First-principles data

According to harmonic transition-state theory on RPBE//rev-vdW-DF2, the reaction Ta(CH3O)4* → Ta(CH3O)3* + CH3O* on Si-terminated TaSi2(10-12) (remark: the surface itself rearranges) has a log10 of the reverse rate constant in s⁻¹ at 300 °C, per site at unit coverages of 4.9.
At the rev-vdW-DF2 level, the Cl dissociation step SiCl2OC(CH3)(CHC(CH3)(O))(ad) → SiClOC(CH3)(CHC(CH3)(O))(ad) + Cl(ad) on the Si-terminated RhSi(011) slab (MnP-type bulk cell with b < a < c) (remark: not checked against measurements) shows a ΔrE for separately adsorbed species of -0.62 eV.
According to PBEsol ΔSCF on r²SCAN+rVV10 geometries, a C atom (bonded to O and Ru; one of 3 alike) of gaseous tricarbonyl(2,3-dimethylbutadiene)ruthenium (Ru(dmbd)(CO)3) (isolated molecule) (remark: its lab check passed, but lacked some of these elements) has a C 1s ionization potential (IP, relative to vacuum, aligned to one experimental line) of 292.99 eV and a ΔBE(C 1s) vs. gas-phase CH4 (reference C bonded to 4 H) of 2.15 eV.
At the DFT (r2SCAN) level, interstitial Co in amorphous CaMgSi2O6 (q = +2, ensemble mean over amorphous models, lowest-energy site in each) (remark: this method missed its lab check; a learned potential made the glass) shows a nearest-neighbor distance of Co of 1.91 Å.
At the transition-state theory on ωB97M-V//r²SCAN+rVV10 level, the reaction O-[C5H13O2Si]* + HfCp(NMe2)3 → O-Hf(C5H5)(NMe2)2* + [C5H13O2Si]NMe2 (HfCp(NMe2)3 = (cyclopentadienyl)tris(dimethylamido)hafnium) at a full inhibitor layer of trimethoxy(propyl)silane (bound by Si(nPr)(OMe)3 + H* → SiC5H13O2* + CH4O; 2.8 per nm²) on OH-terminated amorphous SiO2 (4.1 OH nm⁻²) (at a gas pressure of 10 Pa, in a 1.45 nm² simulation cell) (remark: not checked against measurements; from a constrained structure, not a true saddle; one patch of a glass that a learned potential made; the slab has a lower form; with estimated vibrations) shows a base-10 logarithm of the unimolecular rate constant from the adsorbed state in s⁻¹ at 250 °C of -27.5.
At the r²SCAN-D4//PBE0-D3(BJ) level, the gas-phase reaction TaCl4(NH2) → TaCl4 + NH2 (remark: not checked against measurements) shows a bond dissociation enthalpy at 298 K of 347.5 kJ mol⁻¹.
According to DFT (LDA), wurtzite GaN with Li on 4.17% of the cation sites and Zr on 8.33% of the cation sites (stress-free, one quasi-random Ga42Zr4Li2N48 cell, uniform polarization reversal through the layered hexagonal structure) (remark: the same calculation in r2SCAN+rVV10 missed its lab check; real films switch at far lower fields) has an intrinsic coercive field from the maximum slope of the switching path, forward of 31.3 MV/cm and an intrinsic coercive field from the maximum slope of the switching path, backward of 29.9 MV/cm.
According to binary-encounter-Bethe (BEB) theory on Hartree-Fock orbitals with an ωB97M-V threshold, gaseous GeH2(iBu) (name: dihydrido(isobutyl)germanium) (remark: not checked against measurements) has a total electron impact ionisation cross-section at 50 eV of 14.4 Å², a total electron impact ionisation cross-section at 70 eV of 15.0 Å², a total electron impact ionisation cross-section at 100 eV of 14.3 Å², a total electron impact ionisation cross-section at 200 eV of 11.1 Å², a total electron impact ionisation cross-section at 500 eV of 6.34 Å² and a total electron impact ionisation cross-section at 1000 eV of 3.80 Å².
According to r²SCAN+rVV10, a C atom (bonded to H, 2 C and Hf; one of 5 alike) of intact adsorbed HfCp(NMe2)3 on distorted cubic TaN(100) without adsorbates (adsorption density 0.65 nm⁻²) (remark: the thin slab distorts; the surface is metastable, as it has a lower form; a bond of the surface opens) has a C-H bond distance of 1.08 Å, a shortest C–C bond length of 1.40 Å, a d_max(C–C) of 1.41 Å, a C-Hf bond distance of 2.70 Å and a height relative to the topmost heavy atom of the surface before adsorption of 4.6 Å.
At the optB86b-vdW on r²SCAN geometries level, Cu impurity in Nb (niobium) (Im-3m) (remark: the same calculation in r2SCAN missed its lab check) shows an equilibrium activation enthalpy of interstitial diffusion, with its most stable site as the zero of energy of 2.64 eV.
At the r²SCAN+rVV10 level, the reaction Al-O + H2S → Al-SH + H-O of one molecule with one Al-O bond in amorphous Al2O3 (at one 1.88 Å bond picked for a low transition state and for a low product, with the attacked Al bonded to 5 O, and the leaving O to 3 Al at angles of 94° and 131° to the bond, at the transition state) (remark: a learned potential made the glass; other bonds change too; the attacked bond doesn't fully break; a higher saddle may lie on the way) shows an imaginary wavenumber ν̃‡ with the spectator glass atoms fixed of 552 cm^-1, a distance of the departing oxygen atom from the attacked aluminum atom of 2.07 Å, an Al···S separation of the attacked centre and the guest molecule's S of 2.72 Å, a S(molecule)–H(transferred) distance of 1.56 Å and a distance between the leaving O and the transferred H of 1.30 Å.
According to rev-vdW-DF2, the splitting of surface-bound MoBr4 into surface-bound MoBr3 and one bromine adatom on the molybdenum/silicon-terminated (110) face of tetragonal MoSi2 (remark: this method missed its lab check) has an activation energy (Ea) relative to the adsorbed reactant state of 0.54 eV and an apparent activation energy relative to the gas-phase reactant of -4.92 eV.
At the DD-r²SCAN level, the V_Si defect in hafnon (hafnium silicate) (N↑ − N↓ equivalent to 4 μB at q = +2 and 3 μB at q = +1, higher-lying local minimum at q = +1) (remark: the same atoms are lower as another defect) shows a double donor level (+/2+) above Ev of 1.38 eV and a double donor level (+/2+) below Ec of 7.20 eV.
According to HSE06 on r²SCAN geometries, a Zn atom (bonded to 4 O at 1.89 to 2.04 Å) in a-In-Zn-O (cation ratio In:Zn = 1:3) (sample 2, generated by quenching, no defect introduced) (remark: such values missed their lab check; a learned potential made the glass) has a ⁶⁷Zn C_Q of -23.6 MHz.
At the ωB97M-V/SMD//B3LYP-D4 level, the intermediate in the aqueous oxidation of the Si-C bond of SiF3-CH3 (a cluster model of a low-k organosilicate) by H2O2 with F⁻ (3 further explicit waters, etchant at 1 mol/L, its parts already together, multistep oxidation; at this point: adduct) shows a Si-C WBO (bond to leaving group) of 0.78, an intrinsic atomic orbital (IAO) charge on the Si center of 1.90 e, a net atomic charge of the leaving C from IAO population analysis of -0.94 e and a Wiberg bond index (WBI) for the new Si-O bond of 0.66.
At the r²SCAN with semicore states level, an In atom (bonded to 5 O at 2.08 to 2.21 Å) in amorphous In-Ga-Zn oxide (In:Ga:Zn = 1:3:2) (defect-free, quenched sample 7) (remark: such values missed their lab check, which had only other elements; a learned potential made the glass) shows a QCC C_Q for In-115 of 279 MHz.
At the HSE06-D3(BJ)//r²SCAN+rVV10 with a ωB97M-V cluster correction level, the etch step (*Si)2(*SiCl)SiCl + H2O(g) + H2O(g) → (*Si)2(*SiCl)Si(OH) + HCl(g) + H2O(g) (H2O replacing Cl, with a second H2O as the proton's relay) on Si(100)(2×1) with two Cl atoms per dimer (one on each Si) (1.18 nm² supercell) (remark: r2SCAN+rVV10 missed its lab check on barriers) shows an E_act (adsorbed reactants → TS) of 0.31 eV, an E(TS) − E(separated reactants) of -0.08 eV, a reverse barrier from the adsorbed products of 0.42 eV and a largest forward energy span between any two states of the reaction profile, including desorption of 0.66 eV.
At the rev-vdW-DF2 level, the CH adlayer on the Al-terminated Al3Ti(110) surface (1.4 nm² surface supercell) (remark: not checked against measurements; the surface itself rearranges) shows a mean reaction energy per adsorbate for forming the adlayer from CH4(g) and H2(g), at 8.6 nm⁻² of 1.49 eV.
According to optB88-vdW//rev-vdW-DF2, adsorbed HCOOH on Mo(110) with preadsorbed F at 10.7 atoms/nm² (1.12 nm² surface supercell) (remark: the same calculation in rev-vdW-DF2 missed its lab check on clean surfaces; the layer rearranges into a higher form than its reference, and a lower one may exist; the layer has a lower arrangement that the search missed) has a ΔE_ads (negative for stable adsorption) of -1.40 eV and a change in adsorption energy relative to the clean surface (positive = weaker binding) of 0.32 eV.
According to HSE06 on r²SCAN geometries, an In atom (bonded to 5 O; to 6 O without the defect; 2.38 Å from the defect) at an O vacancy (charge 0; the missing O was bonded to 3 In; nearest metals In at 2.0 Å, Zn at 2.2 Å, In at 2.4 Å, In at 2.5 Å and In at 2.9 Å) in amorphous In-Ga-Zn oxide (In:Ga:Zn = 5:1:3) (remark: such values missed their lab check, which had only other elements; a learned potential made the glass; the structure isn't a minimum in HSE06; it may ionize in a larger cell) has a QCC C_Q for In-115 of 261 MHz.
According to LAK on r²SCAN geometries, an O atom (bonded to 3 Ga; 3.06 Å from the defect) at interstitial H (charge -1; as H on metal; nearest metals Ga at 1.6 Å, Ga at 2.4 Å, Ga at 2.9 Å, Ga at 3.0 Å and Zn at 3.1 Å) in a-Ga-Zn-O (cation ratio Ga:Zn = 5:1) (remark: such values missed their lab check; a learned potential made the glass; usually not the lowest form at this charge) has an electric quadrupole coupling constant C_Q of the O-17 nucleus of 2.84 MHz.
At the HSE06 on r²SCAN geometries level, an H atom (of a hydroxyl; nearest O at 0.971 and 2.03 Å; its O has In at 2.19 Å (which has 6 O), In at 2.21 Å (5 O), In at 2.30 Å (5 O)) at an O vacancy holding two H (charge +2; as one H on metal and a hydroxyl; the missing O was bonded to 2 Ga and 1 Zn; nearest metals Ga at 2.0 Å, Zn at 2.1 Å, Ga at 2.5 Å, Ga at 3.1 Å and In at 3.4 Å) in InGaZnO4 in the amorphous state (remark: such values missed their lab check, which had only other elements; a learned potential made the glass) shows a ²H NMR quadrupolar coupling parameter C_Q of 0.283 MHz and a quadrupole asymmetry parameter η of 0.04.
According to rev-vdW-DF2, the reaction Ni(dmap)2* → Ni(CH3N(CH3)CH2C(CH3)O)(dmap)* + H* on Ni/Si-terminated NiSi(111) (dmap: 1-dimethylamino-2-propoxide) has a C–H distance in the transition state, breaking bond of 1.98 Å, a ν_imag of the transition state (magnitude, slab frozen) of 111 cm^-1, a net QTAIM charge on the adsorbate in the transition state of -0.44 e and a ΔE_ZPE‡ for the forward reaction of -0.19 eV.
At the r²SCAN molecular dynamics level, the Ge primary knock-on atom (PKA) in Ge (germanium) (Fd-3m) (primary knock-on atom with 4 bonds to germanium, 0 K simulation cell of 144 atoms, launched roughly 3° off [100] and 52° from head-on toward a bonded neighbor, launch line passing 1.9 Å from the germanium atom 1.5 Å ahead) (remark: not checked against measurements) shows a displacement threshold Td for residual damage of any type of 16.4 eV and a minimum recoil energy to create a vacancy–interstitial pair of either the recoiling atom or another atom of 16.4 eV.
At the CCSD(T)//ωB97X-D3(BJ) level, the gas-phase dissociative ionization e⁻ + Sb(vinyl)3 → Sb(vinyl)2⁺ + C2H3 + 2 e⁻ (remark: not checked against measurements) shows a minimum energy thermochemically required for the reaction at 0 K of 9.95 eV.
According to scalar-relativistic PBE0, an isolated neutral N–Hf atom pair (lowest electronic state obtained, classical binary collision, repulsive part of the potential only, energy in the centre-of-mass frame) (remark: not checked against measurements) has a cross section for momentum transfer at an energy of 100 eV of 2.62 Å², a cross section for momentum transfer at an energy of 300 eV of 1.64 Å², a cross section for momentum transfer at an energy of 1000 eV of 0.841 Å² and a cross section for momentum transfer at an energy of 3000 eV of 0.402 Å².
At the RPBE level, the •Ga≡N3 defect near the interface of SiO2 on polar-face GaN (0.7 Å into the GaN from interface 1, the Ga face, (0001), of GaN against SiO2, total charge 0, reaction: among the atoms of Ga• + HCl, a step that breaks O-H and forms Ga-Cl) (remark: one path at one site in one model; a more direct path may be much lower; a doubtful saddle; no saddle lies above both ends; not checked against measurements) shows an apparent reaction barrier measured from the isolated neutral dangling bond and gaseous HCl of 1.53 eV.
At the r²SCAN with half a core hole level, an O atom (of a hydroxyl; neighbours Zn at 2.08 Å (which has 4 O), Zn at 2.08 Å (4 O), Zn at 2.23 Å (4 O); H at 0.971 Å; 0.97 Å from the defect) at interstitial H (charge +1; as a hydroxyl; nearest metals Zn at 2.5 Å, Zn at 2.6 Å, Zn at 2.6 Å, Zn at 2.7 Å and Zn at 2.7 Å) in a-In-Zn-O (cation ratio In:Zn = 1:1) (remark: such values missed their lab check; a learned potential made the glass; the structure isn't a minimum in HSE06; includes a lasting rearrangement of the glass) shows an O K-edge NEXAFS onset shift referenced to the same atom without the defect of 2.29 eV and a shift of the intensity-weighted mean energy of the O K-edge absorption vs. the same atom with the defect absent of 1.22 eV.
At the DFT (r2SCAN) level, bismuth impurity at the CSL Σ9 (221)[1-10] symmetric tilt boundary in fcc aluminum (area per solute atom of 0.96 nm²) (remark: not checked against measurements) shows an E_seg^FS (substitutional site in bulk Al → as-cleaved surface site, negative = bound) of -2.28 eV.
According to DFT (r2SCAN), an extra Ir atom in amorphous TaC (relaxed from the largest voids, mean over sites) (remark: not checked against measurements; a learned potential made the glass; the glass settled further at some sites) has a solution energy referenced to bulk Ir of -0.74 eV.
At the HSE06 on r²SCAN+rVV10 geometries level, the polar o-phase of HfO2 (Pca2₁) ((001) film, biaxial strain ε = +3%, uniform switching, oxygen passing through the cation planes via the Pbcm structure) shows a computed band gap (at the transition state) of 5.38 eV.
According to PBEsol + defect scattering theory, oxygen displaced off-center from the silicon lattice site in Zr2Si (dizirconium silicide) (I4/mcm) (remark: not checked against measurements) has a direction-averaged residual resistivity per atomic percent in the dilute limit of 29.2 μΩ cm per at.%.